Computed values

r2SCAN+rVV10 run on shorted parallel-plate capacitor made of (0001)-oriented WZ Al0.67Sc0.33N and (111)-oriented, titanium-terminated TiN electrodes, 8 cation planes thick, ordered alloy with zigzag chains of the rarer cation, rock-salt TiN strained to fit the film, abrupt single-domain model, with Pt in place of the metal of the electrode's first plane at its top interface, polarized away from the top interface, at the interface that the polarization points away from (remark: not checked against measurements; the electrode is strained by up to 5.6%; an electrode reconstructed) finished: area-normalised count of contacts from film nitrogen to electrode platinum = 14.5 per nm², min. contact length (film N to electrode Pt) = 2.09 Å, interatomic distance averaged over N(film)···Pt(electrode) contacts = 2.19 Å, area-normalised count of contacts from film scandium to electrode platinum = 14.5 per nm², min. contact length (film Sc to electrode Pt) = 2.63 Å, interatomic distance averaged over Sc(film)···Pt(electrode) contacts = 3.16 Å
r2SCAN+rVV10 run on short-circuited metal-insulator-metal stack (metal: Pt(111), insulator: wurtzite AlN(0001)), 8 cation planes thick, fcc Pt strained to fit the film, abrupt single-domain model, with 2/3 N added for each outermost cation at its top interface, polarized toward the top interface, at the interface that the polarization points toward (remark: not checked against measurements; an electrode reconstructed) finished: area-normalised count of contacts from film nitrogen to electrode platinum = 24.0 per nm², min. contact length (film N to electrode Pt) = 1.99 Å, interatomic distance averaged over N(film)···Pt(electrode) contacts = 2.03 Å, area-normalised count of contacts from film aluminum to electrode platinum = 8.0 per nm², min. contact length (film Al to electrode Pt) = 2.60 Å, interatomic distance averaged over Al(film)···Pt(electrode) contacts = 2.74 Å